{"compound": "orthorhombic HfKF5", "space_group": "Cmce", "method": "r2SCAN", "static dielectric constant κ": 12.2}
{"compound": "ZrV2O7", "space_group": "Pa-3", "method": "HSE06", "static dielectric constant κ": 17.8, "experiment": "static permittivity = 15.8 (298 K, above 10 MHz, ceramic with some porosity)"}
{"compound": "trigonal ordered Na0.5Li1.5SO4", "space_group": "P3", "method": "r2SCAN", "static dielectric constant κ": 6.9}
{"compound": "CsLaS2", "space_group": "R-3m", "method": "r²SCAN+rVV10", "static dielectric constant κ": 11.9}
{"compound": "orthorhombic SnCl2", "space_group": "Pnma", "method": "r2SCAN", "static dielectric constant κ": 61.9}
{"compound": "cubic ordered TlI0.5Cl0.5", "space_group": "Fm-3m", "method": "r²SCAN+rVV10", "static dielectric constant κ": 55.3}
{"compound": "monoclinic LaO4I", "space_group": "Cc", "method": "r²SCAN+D4", "static dielectric constant κ": 18.2}
{"compound": "tetragonal Li2KBAs2", "space_group": "I4/mmm", "method": "r²SCAN+rVV10", "static dielectric constant κ": 10.8}
{"compound": "monoclinic Ca2P2O7", "space_group": "C2/m", "method": "r2SCAN", "static dielectric constant κ": 7.2, "experiment": "Ca2P2O7 (α, P21/c): static permittivity = 7.8 (ceramic, microwave frequency)"}
{"compound": "monoclinic Be2P2O7", "space_group": "C2/m", "method": "r²SCAN+rVV10", "static dielectric constant κ": 4.3}
{"compound": "hexagonal YCsO2", "space_group": "P6_3/mmc", "method": "r2SCAN", "static dielectric constant κ": 16.3}
{"compound": "ZnC2O4", "space_group": "P21/c", "method": "r²SCAN+D4", "static dielectric constant κ": 11.1}